First-principles data

## TiSi2 (Fddd), free-standing 0.64 nm thick (001) film, with a the shortest axis and c the longest, 3 atomic layers, with 5.1 F atoms/nm² adsorbed in an ordered layer on the top face
RPBE on rescaled r²SCAN geometries results
remark: not checked against measurements
adsorption energy per F atom (against ½ F2, negative if bound, without zero-point energy): -4.20 eV

## cubic copper (Cu) (Fm-3m), suspended (110)-oriented film, 0.76 nm in thickness,, 6 atomic layers thick, top surface covered by an ordered fluorine overlayer at 5.5 atoms nm⁻²
RPBE on rescaled r²SCAN geometries results
remark: not checked against measurements
adsorption energy per F atom (against ½ F2, negative if bound, without zero-point energy): -2.97 eV

## cubic iridium (Ir) (Fm-3m), suspended (110)-oriented film, 1.09 nm in thickness,, 8 atomic layers thick, top surface covered by an ordered fluorine overlayer at 9.5 atoms nm⁻²
r²SCAN results
remark: not checked against measurements; magnetic here, unlike the bulk, perhaps spuriously
adsorption energy per F atom (against ½ F2, negative if bound, without zero-point energy): -2.95 eV

## IrAl (Pm-3m), free-standing 0.64 nm thick (110) film, 3 atomic layers, with 7.9 F atoms/nm² adsorbed in an ordered layer on the top face
RPBE on rescaled r²SCAN geometries results
remark: not checked against measurements
adsorption energy per F atom (against ½ F2, negative if bound, without zero-point energy): -3.14 eV

## cubic cobalt disilicide (CoSi2) (Fm-3m), suspended (100)-oriented film, 1.24 nm in thickness,, 9-atomic-layer slab, Si termination on both surfaces, ordered F overlayer adsorbed on the upper one at a coverage of 7.1 atoms/nm²
r²SCAN results
remark: not checked against measurements
adsorption energy per F atom (against ½ F2, negative if bound, without zero-point energy): -4.42 eV

## hexagonal ruthenium metal (Ru) (P63/mmc), suspended (0001)-oriented film, 1.07 nm in thickness,, 5 atomic layers thick, top surface covered by an ordered fluorine overlayer at 7.9 atoms nm⁻²
RPBE on rescaled r²SCAN geometries results
remark: not checked against measurements
adsorption energy per F atom (against ½ F2, negative if bound, without zero-point energy): -2.70 eV

## cubic cobalt aluminide (CoAl) (Pm-3m), suspended (110)-oriented film, 1.2 nm in thickness,, 6 atomic layers thick, top surface covered by an ordered fluorine overlayer at 8.9 atoms nm⁻²
r²SCAN on rescaled PBEsol geometries results
remark: not checked against measurements
adsorption energy per F atom (against ½ F2, negative if bound, without zero-point energy): -3.92 eV

## NiSi (Pnma), free-standing 0.84 nm thick (001) film, 12 atomic layers, both faces Si-terminated and cut 0.59 Å above the next Ni layer, with 5.9 F atoms/nm² adsorbed in an ordered layer on the top face
RPBE on rescaled r²SCAN geometries results
remark: not checked against measurements
adsorption energy per F atom (against ½ F2, negative if bound, without zero-point energy): -4.24 eV

## tetragonal copper dialuminide (CuAl2) (I4/mcm), suspended (100)-oriented film, 0.8 nm in thickness,, 8 atomic layers, Al termination on both faces, as-cut d12 = 1.09 Å to the subsurface Al layer, ordered F overlayer on the top face, coverage 3.5 atoms nm⁻²
RPBE on rescaled r²SCAN geometries results
remark: not checked against measurements
adsorption energy per F atom (against ½ F2, negative if bound, without zero-point energy): -4.15 eV

## cubic ruthenium aluminide (RuAl) (Pm-3m), suspended (110)-oriented film, 2.95 nm in thickness,, 14 atomic layers thick, top surface covered by an ordered fluorine overlayer at 7.9 atoms nm⁻²
PBEsol on rescaled r²SCAN geometries results
remark: not checked against measurements
adsorption energy per F atom (against ½ F2, negative if bound, without zero-point energy): -3.57 eV

## Mo (Im-3m), free-standing 1.12 nm thick (110) film, 5 atomic layers, with 7.1 F atoms/nm² adsorbed in an ordered layer on the top face
PBEsol on rescaled r²SCAN geometries results
remark: not checked against measurements
adsorption energy per F atom (against ½ F2, negative if bound, without zero-point energy): -4.08 eV

## tetragonal molybdenum disilicide (MoSi2) (I4/mmm), suspended (110)-oriented film, 1.81 nm in thickness,, 8 atomic layers thick, top surface covered by an ordered fluorine overlayer at 5.6 atoms nm⁻²
PBEsol on rescaled r²SCAN geometries results
remark: not checked against measurements
adsorption energy per F atom (against ½ F2, negative if bound, without zero-point energy): -3.61 eV

## hexagonal molybdenum phosphide (MoP) (P-6m2), suspended (10-10)-oriented film, 0.84 nm in thickness,, asymmetric slab of 6 atomic layers, ordered F adlayer (9.7 atoms/nm²) on the P-terminated top surface
PBEsol on rescaled r²SCAN geometries results
remark: not checked against measurements
adsorption energy per F atom (against ½ F2, negative if bound, without zero-point energy): -3.30 eV